First-principles data

Formula, System, Method, Remark, Mean linear strain ε_lin if the fixed-cell constraint were released [%], Doping-induced linear strain coefficient β (ε = βN) [Å3], Theoretical bandgap shift caused solely by the dopants' lattice strain [eV]
heavily doped CdTe (F-43m) with 6.25% substitution of Cd by Li ([Li] = 9.0×10²⁰ cm⁻³), "periodically repeated neutral impurities, r2SCAN+rVV10 lattice of the pure host", r2SCAN, not checked against measurements, -0.363, -4.02, 0.035
heavily doped InAs (F-43m) with 3.12% substitution of In by Hf ([Hf] = 5.6×10²⁰ cm⁻³), "periodically repeated neutral impurities, r2SCAN+rVV10 lattice of the pure host", r2SCAN, "not checked against measurements; rough, as the carriers share unlike valleys", 0.118, 2.13, -0.019